First-principles data

Within LDA, the (100) AlSnS$_2$ surface (I4/mcm, No. 140) (thickness t = 3.9 Å) is found to have a calculated band-gap energy of 0.0 eV.
the (11$\bar{2}$0) MgCd$_2$HgTe$_4$ surface (P3m1, No. 156) (thickness t = 4.6 Å) was studied in HSE06, where its calculated band-gap energy equals 2.9 eV.
the (110) RuCuAl$_2$ surface (Fm$\bar{3}$m, No. 225) (thickness t = 6.3 Å) was studied in PBEsol, where its calculated band-gap energy equals 0.0 eV.
the (100) Ag$_2$SiSe$_3$ surface (Cmc2$_1$, No. 36) (thickness t = 12.0 Å) was studied in LAK, where its calculated band-gap energy equals 1.8 eV.
The (100) surface of YIrZn (Cmcm) (6.2 Å film) was studied in PBEsol, where its calculated band-gap energy equals 0.0 eV.
Within r²SCAN-L, MgSc$_3$Fe$_2$ (P4/mmm, No. 123) is found to have a calculated band-gap energy of 0.0 eV.
Within HSE03, BaCaMg$_2$P$_2$H$_2$ (Imma, No. 74) is found to have a calculated band-gap energy of 1.9 eV.
Within HSE06, a (110) surface slab of Ca$_2$YZn$_3$ (thickness ≈ 8 Å) is found to have a calculated band-gap energy of 0.0 eV.
Within r2SCAN, the (110) Ti$_5$Mo surface (P$\bar{1}$, No. 2) (thickness t = 7.9 Å) is found to have a calculated band-gap energy of 0.0 eV.
the (010) ScBi$_3$Se$_6$ surface (P2$_1$/m, No. 11) (thickness t = 4.0 Å) was studied in HISS+SOC, where its calculated band-gap energy equals 1.6 eV.
Within HSE06, the (101) Hf$_5$Ru$_4$Ni surface (P4/mmm, No. 123) (thickness t = 12.5 Å) is found to have a calculated band-gap energy of 0.0 eV.
Within N12-SX, YScIn$_2$N$_4$ (I$\bar{4}$m2, No. 119) is found to have a calculated band-gap energy of 2.0 eV.